At the r²SCAN level, a Ga atom (bonded to 4 O; 3.46 Å from the defect) at an O vacancy holding one H (charge +1; as H on metal; the missing O was bonded to 2 In and 1 Zn; nearest metals In at 1.9 Å, In at 2.0 Å, In at 3.2 Å, Zn at 3.4 Å and In at 3.4 Å) in amorphous InGaZnO4 of low density (5.53 g/cm³) (remark: such values missed their lab check; a learned potential made the glass; includes a lasting rearrangement of the glass) shows a ⁷¹Ga quadrupole coupling constant (C_Q) of -15.3 MHz and an asymmetry parameter η of the electric field gradient tensor of 0.49.